Computed values

* Al-doped Σ9 (221)[1-10] symmetric tilt grain boundary in bcc Mo, one solute atom per 0.89 nm²: GGA-PBEsol (remark: the same calculation in r2SCAN missed its lab check) segregation energy from a substitutional site in bulk Mo (negative if bound) (most stable site) -0.43 eV
* Re at the coincidence interface of Mo(110) with N-terminated TiN(111), one solute atom per 0.98 nm², matched at 14:13 surface cells, rotated by 0.8°, TiN strained by 0.2% and -2.7%: GGA-PBEsol (remark: not checked against measurements; an idealized interface, with no sites tried inside the TiN) segregation energy from a substitutional site in bulk Mo (negative if bound) (most stable site) -0.23 eV